Simulation summary

Calculations on a tungsten atom occupying a silicon lattice site in 4H-SiC (Si(k) site, total magnetization 0 μ_B (q = +2) and 1 μ_B (q = +1)) with HISS (remark: such barriers missed their lab check, and real ones can be far lower) yield a classical h⁺ capture barrier (CCD curve crossing, q_initial = +1) of 0.41 eV and a Marcus barrier for hole capture in charge state +1 of 0.41 eV.
With hybrid DFT (HSE06), we obtain for the hydrogen interstitial in beta-Si₃N₄ (spin state with total moment 1 μB for defect charge 0 and 0 μB for defect charge -1, metastable form of the defect at charge 0) (remark: one charge is never the lowest (negative U); such barriers missed their lab check, and real ones can be far lower) a height of the crossing point above the initial-state minimum in the configuration coordinate diagram, electron capture at q = 0 of 0.75 eV, an electron capture barrier from Marcus theory (initial charge state 0) of 0.77 eV and a Marcus barrier for hole capture in charge state -1 of 0.02 eV.
With HISS, we obtain for the copper interstitial in monoclinic HfO₂ in P2₁/c, #14 (spin state with total moment 0 μB for defect charge +3 and 1 μB for defect charge +2) (remark: the host also self-traps holes; such barriers missed their lab check, and real ones can be far lower) a classical h⁺ capture barrier (CCD curve crossing, q_initial = +2) of 0.02 eV and a Marcus barrier for hole capture in charge state +2 of 0.02 eV.
Calculations on the cobalt interstitial in GaN (gallium nitride) (spin state with total moment 3 μB for defect charge +2 and 2 μB for defect charge +1) with DFT (r2SCAN) (remark: such barriers missed their lab check, and real ones can be far lower) yield a height of the crossing point above the initial-state minimum in the configuration coordinate diagram, electron capture at q = +2 of 0.96 eV, an electron capture barrier from Marcus theory (initial charge state +2) of 0.86 eV, a classical h⁺ capture barrier (CCD curve crossing, q_initial = +1) of 0.00 eV and a Marcus barrier for hole capture in charge state +1 of 0.00 eV.
Calculations on a ruthenium atom occupying a gallium lattice site in GaP (gallium phosphide) (spin state with total moment 0 μB for defect charge +1 and 1 μB for defect charge 0) with hybrid DFT (HSE06) (remark: from an extrapolated curve; such barriers missed their lab check, and real ones can be far lower) yield a height of the crossing point above the initial-state minimum in the configuration coordinate diagram, electron capture at q = +1 of 1.68 eV.
Calculations on a silicon atom occupying a zirconium lattice site in monoclinic ZrO₂ (spin state with total moment 0 μB for defect charge 0 and 1 μB for defect charge -1, metastable form of the defect at charge -1) with DD-r2SCAN (remark: from an extrapolated curve; such barriers missed their lab check, and real ones can be far lower) yield a height of the crossing point above the initial-state minimum in the configuration coordinate diagram, electron capture at q = 0 of 0.04 eV and an electron capture barrier from Marcus theory (initial charge state 0) of 0.06 eV.
Calculations on interstitial C in α-Al2O3 in R-3c (net spin 0 μB at charge 0 and 1 μB at charge -1) with hybrid DFT (HSE06) (remark: a lower electronic state was found; such barriers missed their lab check, and real ones can be far lower) yield a height of the crossing point above the initial-state minimum in the configuration coordinate diagram, electron capture at q = 0 of 0.44 eV, an electron capture barrier from Marcus theory (initial charge state 0) of 0.31 eV, a classical h⁺ capture barrier (CCD curve crossing, q_initial = -1) of 1.96 eV and a Marcus barrier for hole capture in charge state -1 of 1.39 eV.
With hybrid DFT (HSE06), we obtain for the hydrogen interstitial adjacent to a gallium atom occupying a silicon lattice site in α-quartz SiO₂ in P3₂21, #154 (spin state with total moment 0 μB for defect charge 0 and 1 μB for defect charge -1) (remark: it has rearranged away from the named sites; one charge is never the lowest (negative U); one vibration describes it poorly; from an extrapolated curve; such barriers missed their lab check, and real ones can be far lower) a height of the crossing point above the initial-state minimum in the configuration coordinate diagram, electron capture at q = 0 of 1.11 eV, an electron capture barrier from Marcus theory (initial charge state 0) of 0.46 eV and a Marcus barrier for hole capture in charge state -1 of 1.83 eV.
Calculations on the nitrogen interstitial adjacent to substitutional antimony in Si (spin state with total moment 1 μB for defect charge +1 and 0 μB for defect charge 0) with HISS (remark: from an extrapolated curve; such barriers missed their lab check, and real ones can be far lower) yield a classical h⁺ capture barrier (CCD curve crossing, q_initial = 0) of 0.02 eV.
Calculations on an arsenic atom occupying an oxygen lattice site in beta-Ga₂O₃ (on O bonded to 4 Ga at 2.01 Å on average, magnetization 0 μB per cell at charge +3 and 1 μB per cell at charge +2, not the lowest-energy form at charge +2) with HISS (remark: it has rearranged away from the named sites; one charge is never the lowest (negative U); the carrier changes its orbital on the way; the host also self-traps holes; such barriers missed their lab check, and real ones can be far lower) yield a classical h⁺ capture barrier (CCD curve crossing, q_initial = +2) of 0.84 eV.
Calculations on the zinc interstitial in zincblende Si₀.₅Ge₀.₅ (alloy with ordered site occupancy, spin-only moment 1 μ_B at charge state +1, 0 μ_B at charge state 0) with DD-r2SCAN (remark: such barriers missed their lab check, and real ones can be far lower) yield a classical h⁺ capture barrier (CCD curve crossing, q_initial = 0) of 1.78 eV.